Calculated properties

1. V6RhNi (space group Pm-3, No. 200): r2SCAN meta-GGA density of states within about 0.4 eV of the Fermi level 1.036 states/eV per atom, shear modulus (Hill average) 106.3 GPa, Young's modulus (Hill average) 275.3 GPa, elastic constant C11 410.0 GPa, elastic constant C12 130.2 GPa, elastic constant C44 88.41 GPa
2. CsKPt2O4 (space group Pm, No. 6), Rb_Cs defect, 1 out of 4: HSE06 hybrid DFT (remark: doubtful: the cells may differ in a second way, such as a distortion that only some of them made, so their differences needn't come from the stated change) density of states within about 0.4 eV of the Fermi level 0.271 states/eV per atom
3. Pt5SSe4Te5 (space group P3m1, No. 156), P_Se defect (site 4 of 4), 1 out of 12: r2SCAN meta-GGA density of states within about 0.4 eV of the Fermi level 0.335 states/eV per atom
4. Cr3Ge (space group Pm-3n), Mn substituting for Ge, 1 in 8: r2SCAN meta-GGA density of states within about 0.4 eV of the Fermi level 0.729 states/eV per atom, spin polarisation near the Fermi level 1.58 %, largest spin moment on one atom 2.786 μB
5. Ti3Pt (space group Pm-3n), W substituting for Pt, 1 in 8: OFR2 density of states within about 0.4 eV of the Fermi level 1.287 states/eV per atom
6. Y4TeSe2 (space group R-3m, No. 166), Vac_Y (q = 0) defect (6-fold site), periodic cell with 28 atoms: rev-vdW-DF2 density of states within about 0.4 eV of the Fermi level 0.661 states/eV per atom
7. In5NAs3Sb (space group R3m, No. 160): r2SCAN+SOC density of states within about 0.4 eV of the Fermi level 0.078 states/eV per atom
8. nickel(II) aluminate (NiAl2O4) (space group I41/amd, No. 141): BEEF-vdW density of states within about 0.4 eV of the Fermi level 0.441 states/eV per atom, spin polarisation near the Fermi level -99.99 %, largest spin moment on one atom 1.570 μB